Task: estimate the LDA result for a sheet of InTe.
Answer: ionization potential 5.66 eV

Q: What does LDA give for NaLiS2 in P63/mmc (+2.25% biaxial strain in the (0001) plane)?
A: The calculated smallest direct gap is 0.948 eV.

Task: estimate the PET-OMat-S (machine-learned potential) result for LaBi2ScO6 in R3.
Answer: lowest optical phonon at the zone centre (negative if imaginary) 76.56 cm⁻¹

Task: estimate the HSE06@PBE result for rhombohedral AgKBrI in R3m, No. 160 (at 1 GPa).
Answer: calculated smallest direct gap 3.376 eV

Q: What does PET-OMat-S+D3(BJ) (machine-learned potential) give for Bi2Sb2Se3Te3 in Cm (remark: without LO-TO splitting)?
A: The highest zone-center phonon is 176 cm-1.

Q: What does MACE-MPA-0 (machine-learned potential) give for SrAlSn in P63/mmc (remark: without LO-TO splitting)?
A: The highest zone-center phonon is 271 cm-1.

Task: estimate the SevenNet-l3i5 (machine-learned potential) result for orthorhombic NiIrW2 in Pmmm, No. 47 (remark: doubtful: it relaxed to a cell whose proportions differ from the given one's by over 8%).
Answer: formation energy -0.17 eV/atom

Task: estimate the PBEsol result for NiCuAl2 in P4/mmm (remark: without LO-TO splitting).
Answer: highest zone-center phonon 351 cm-1